Simulation summary

Crystal; Space group; System; Theory; Remark; Substitution energy [eV]
Cu3S4Sb; P-43m, cubic; Pt dopant on a Cu site, 1/12 substitution; DFT-r2SCAN; -; 1.33
Co2Cu3Ti3; P-62m, hexagonal; Pd dopant on a Cu site, 1/9 substitution; MACE-MPA-0 (machine-learned potential); -; -0.82
GePdSc; P31m, trigonal; Pb dopant on a Ge site (next to 6 Pd and 3 Sc), 1/9 substitution; DFT-PBEsol; -; 1.36
BaCN2; R-3c, rhombohedral; B dopant on a C site, 1/12 substitution; DFT-PBEsol; -; 1.14
Mg5RhCu4; P4/mmm; Ag substituting for Mg (site 2 of 3), 1 in 20; DFT-r2SCAN; -; 0.31
Al8Cr4La; C2/m, monoclinic; Pb dopant on an Al site (14-fold site), 1/16 substitution; DFT-PBEsol; -; 1.15
antifluorite Mg2Ge; Fm-3m; Y substituting for Mg, 1 in 32; r2SCAN+D3(BJ)-ATM+SOC; -; -0.16
InSb; -; Pt dopant on an In site, 1/16 substitution; DFT-PBEsol; doubtful; 0.59
monoclinic As2Zn; -; Au dopant on a Zn site (site 1 of 2), 1/16 substitution; rev-vdW-DF2; doubtful: it includes the strain energy of another functional's geometry; 0.86
Al11Hf5; P4mm, tetragonal; Sn dopant on an Al site (site 2 of 7), 1/22 substitution; OFR2; doubtful: it includes the strain energy of another functional's geometry; 0.88
Ca3Hf2TaN6; C2/m; Sn substituting for Hf, 1 in 6; DFT-r2SCAN; doubtful; 5.57
Au3O4; P2_1/c, monoclinic; Pt dopant on an Au site (site 2 of 2), 1/12 substitution; DFT-r2SCAN; -; -1.04
Cd3Hg3Se8Zn2; Cmm2, orthorhombic; P dopant on a Se site (next to 2 Cd, 1 Hg and 1 Zn), 1/16 substitution; r2SCAN+SOC; doubtful: it includes the strain energy of another functional's geometry; 1.86
AsLa2Se; Pmmn, orthorhombic; Sb dopant on an As site, 1/8 substitution; r2SCAN+D3(BJ); doubtful: it includes the strain energy of another functional's geometry; 0.99
Ga4SnSb2Se; I-42m; As substituting for Sb, 1 in 10; DFT-r2SCAN; -; -0.39
Ag5Pd3; Cmmm, orthorhombic; Au dopant on an Ag site (site 2 of 3), 1/20 substitution; MS-PBEl; doubtful: it includes the strain energy of another functional's geometry; -0.20
CaIn6Sn; P4/mmm; Mg substituting for In (site 1 of 2), 1 in 24; DFT-PBEsol; -; -0.02
chalcopyrite ZnSnAs2; I-42d; Hf substituting for Sn, 1 in 8; DFT (LDA); doubtful: it includes the strain energy of another functional's geometry; -0.18
IrSn; P-3m1, trigonal; Al dopant on a Sn site, 1/18 substitution; DFT-PBEsol; -; -0.14
ScZn2; P-62m; W substituting for Sc, 1 in 9; DFT-PBEsol; -; 2.39
N4VZr3; R-3m, rhombohedral; Co dopant on a vanadium site, 1/4 substitution; DFT-r2SCAN; doubtful: the cells may be in different spin or electronic states, so their differences needn't come from the stated change; 0.70
L12 Pt3Ag; Pm-3m; Re substituting for Pt, 1 in 24; r2SCAN+D3(BJ)-ATM; doubtful; 0.73
IrPd3Pt4; C2/m, monoclinic; Au dopant on a Pd site (next to 4 Pd and 8 Pt), 1/12 substitution; r2SCAN+D3(BJ)-ATM; doubtful: it includes the strain energy of another functional's geometry; 0.21
CaCuBi2; P4/nmm; Sn substituting for Bi (8-fold site), 1 in 16; DFT-PBEsol; -; 0.10